Q: What does DFT (PBE) give for Ti₂NbHf₃C₆ in C2/m, #12 (biaxially strained by +0.5% in the (001) plane)?
A: The near-Fermi-level density of states (DOS, window half-width ≈ 0.4 eV) is 0.205 states/eV per atom, the strain energy per atom is 0.943 meV/atom and the mean in-plane normal stress in the tension-positive convention is 2.702 GPa.